When YbPtGe(001) (space group Pnma) (thickness t = 11.2 Å) is calculated with GGA-PBEsol, the surface energy γ is 1.50 J m⁻².
When CaLa<sub>2</sub>ZrO<sub>6</sub>(10-10) (space group R-3) (thickness t = 6.9 Å) is calculated with HISS+SOC (remark: doubtful: it includes the strain energy of another functional's geometry), the surface energy γ is 1.11 J m⁻².
When W<sub>8</sub>Mo(110) (space group I4/mmm) (thickness t = 13.4 Å) is calculated with EAM (force field), the surface energy γ is 2.60 J m⁻².
We ran r2SCAN+D3(BJ) on Bi<sub>3</sub>AsS<sub>3</sub>(010) (space group P2<sub>1</sub>/m) (thickness t = 6.2 Å) and found that its surface energy γ is 0.72 J m⁻².
We ran rev-vdW-DF2 on the (001) surface of IrNi2 (space group I4/mmm) (20.6 Å film) (remark: doubtful: it includes the strain energy of another functional's geometry) and found that its surface energy γ is 2.49 J m⁻².
When the (11-20) surface of RbSnInCl6 (space group P312) (10.6 Å film) is calculated with HSE06 hybrid DFT, the surface energy γ is 0.07 J m⁻².
We ran HSE06 hybrid DFT on the (100) surface of HgZn4STe4 (space group Imm2) (6.4 Å film) and found that its surface energy γ is 0.28 J m⁻².
We ran MS1 on MgRuIrGe(110) (space group F-43m) (thickness t = 4.3 Å) (remark: doubtful: it includes the strain energy of another functional's geometry) and found that its surface energy γ is 1.79 J m⁻².